* Cu2InCrS4 (space group Cm): r2SCAN largest local moment 2.80 μB, μ_0M_s 0.00 T, energy change from FM to the most stable non-FM ordering -7 meV per magnetic atom
* Mn₃As₄ (space group C2/m, #12): r2SCAN largest local moment 3.34 μB, μ_0M_s 0.85 T, unsigned degree of spin polarisation at EF 55 %, energy change from FM to the most stable non-FM ordering 29 meV per magnetic atom
* Ca3BiO (space group Pm-3m): r2SCAN (remark: the magnetic order is undecided) largest local moment 0.02 μB, μ_0M_s 0.02 T, unsigned degree of spin polarisation at EF 5 %
* Mn₄Se₃S (space group R3̄m, #166): r2SCAN+rVV10 largest local moment 4.33 μB, μ_0M_s 0.00 T, energy change from FM to the most stable non-FM ordering -108 meV per magnetic atom
* KZr2Te3 (space group P-6m2): r2SCAN+rVV10 (remark: the magnetic order is undecided) largest local moment 0.19 μB, μ_0M_s 0.04 T, unsigned degree of spin polarisation at EF 46 %, energy change from FM to the most stable non-FM ordering 0.0 meV per magnetic atom
* Ir₂MoGa (space group I4/mmm, #139): r2SCAN (remark: the magnetic order is undecided) largest local moment 0.83 μB, μ_0M_s 0.23 T, unsigned degree of spin polarisation at EF 70 %, energy change from FM to the most stable non-FM ordering 0.5 meV per magnetic atom
* KSrSn (space group P6₃/mmc, #194): r2SCAN+rVV10 (remark: the magnetic order is undecided) largest local moment 0.26 μB, μ_0M_s 0.00 T, unsigned degree of spin polarisation at EF 0.0 %, energy change from FM to the most stable non-FM ordering -2.5 meV per magnetic atom
* ScMnB₂ (space group Pnma, #62): r2SCAN largest local moment 2.24 μB, μ_0M_s 0.00 T, unsigned degree of spin polarisation at EF 0.0 %, energy change from FM to the most stable non-FM ordering -31.7 meV per magnetic atom
* stannite-type CuMn₂InSe₄ (space group I4̄2m, #121): r2SCAN largest local moment 4.23 μB, μ_0M_s 0.00 T, energy change from FM to the most stable non-FM ordering -83 meV per magnetic atom
* SrMn₂N₂ (space group I4/mmm, #139): r2SCAN largest local moment 3.21 μB, μ_0M_s 0.00 T, energy change from FM to the most stable non-FM ordering -592 meV per magnetic atom
* UW4C4 (space group P4/m): r2SCAN (remark: the magnetic order is undecided) largest local moment 1.48 μB, μ_0M_s 0.01 T, unsigned degree of spin polarisation at EF 9 %, energy change from FM to the most stable non-FM ordering 0.0 meV per magnetic atom
* Zr6ReSb2 (space group P-62m): r2SCAN (remark: the magnetic order is undecided) largest local moment 0.10 μB, μ_0M_s 0.04 T, unsigned degree of spin polarisation at EF 26 %, energy change from FM to the most stable non-FM ordering 2.6 meV per magnetic atom